Simulation summary

Calculations on As$_3$In$_4$Sb (space group P-43m) with RPBE+D3 yield a mixing energy relative to InAs and InSb in the F-43m structure of 15.89 meV/atom.